fluorinated monoclinic HfO2(-111) surface (18.3 F/nm²), Si atom (bonded to H and 3 C) of intact adsorbed SiHMe3, surface coverage 0.76 nm⁻²
functional: r²SCAN ΔSCF on r²SCAN+rVV10 geometries
remark: not checked against measurements; the surface is metastable, as it has a lower form; a bond of the surface opens
core-level Si 2p3/2 binding-energy shift (relative to Si bonded to H and 3 C in gaseous SiHMe3): 0.43 eV
initial-state part of the Si 2p3/2 shift (relative to Si bonded to H and 3 C in gaseous SiHMe3): 1.58 eV
final-state (screening) part of the Si 2p3/2 shift (relative to Si bonded to H and 3 C in gaseous SiHMe3): -1.15 eV

clean, distorted cubic TaN(100) surface, Si atom (in C3H9Si; bonded to 3 C, and to N of the surface) of reacted SiMe3(OMe) (split into C3H9Si (on N) and CH3O (on Ta)), surface coverage 0.65 nm⁻²
functional: RPBE ΔSCF on r²SCAN+rVV10 geometries
remark: not checked against measurements; the thin slab distorts; the surface is metastable, as it has a lower form; the slab is probably too thin, so it may be 0.4 eV off; other products may be lower
core-level Si 2p3/2 binding-energy shift (relative to Si bonded to O and 3 C in gaseous SiMe3(OMe), after adding the adsorbate-free surface's work function): -1.71 eV

amorphous SiO2 with a surface OH density of 4.1 nm⁻², Si atom (in a molecule with no bond to the surface; bonded to 2 C and 2 Cl) of intact adsorbed SiMe2Cl2, surface coverage 0.69 nm⁻²
functional: HSE06 ΔSCF on r²SCAN+rVV10 geometries
remark: not checked against measurements; one small patch, and a learned potential made the glass; the surface is metastable, as it has a lower form
core-level Si 2p3/2 binding-energy shift (relative to Si bonded to 2 C and 2 Cl in gaseous SiMe2Cl2): -0.34 eV

bare bixbyite In2O3(111), Si atom (in Cl2HSi; bonded to H and 2 Cl, and to O of the surface) of reacted SiHCl3 (split into Cl2HSi (on O) and Cl (on In)), coverage 0.56 per nm²
functional: r²SCAN ΔSCF on r²SCAN+rVV10 geometries
remark: not checked against measurements; other products may be lower
Si 2p3/2 XPS chemical shift with respect to Si bound to H and 3 Cl in gas-phase SiHCl3: -1.28 eV
initial-state part of the Si 2p3/2 BE shift, referenced to Si bonded to H and 3 Cl in gaseous SiHCl3: -0.19 eV
screening contribution to the Si 2p3/2 CLS with respect to Si bonded to H and 3 Cl in SiHCl3(g): -1.09 eV

bare (0001)-oriented β-Si3N4 surface, Si atom (in H6NSi3; bonded to 2 H and N, and to N of the surface; Si-N 1.76 Å, Si-surface N 1.78 Å; one of 2 alike) of reacted trisilylamine (split into H6NSi3 (on N and Si) and 3 × H (on Si)), surface coverage 0.67 nm⁻²
functional: r²SCAN ΔSCF on r²SCAN+rVV10 geometries
remark: not checked against measurements; the surface is metastable, as it has a lower form; other products may be lower
Si 2p3/2 CLS (reference: Si bonded to 3 H and N in SiH3(NSi2H6) gas): 0.28 eV
ΔEIS(Si 2p3/2) vs. Si bonded to 3 H and N in gaseous SiH3(NSi2H6): 1.68 eV
relaxation part of the Si 2p3/2 core-level binding-energy shift relative to Si with 3 H and N neighbors in isolated gas-phase SiH3(NSi2H6): -1.40 eV

monoclinic ZrO2(-111) hydroxylated to 4.5 bridged OH groups/nm², Si atom (bonded to C and 2 Cl, and to 2 O of the surface) of intact adsorbed Si(nPr)Cl3, surface coverage 0.75 nm⁻²
functional: PBEsol ΔSCF on r²SCAN+rVV10 geometries
remark: not checked against measurements; partly dissociated, with a bond stretched by over 18%; at best metastable, as a reacted form is lower; a bond of the surface opens
core-level Si 2p3/2 binding-energy shift (relative to Si bonded to C and 3 Cl in gaseous Si(nPr)Cl3): -1.89 eV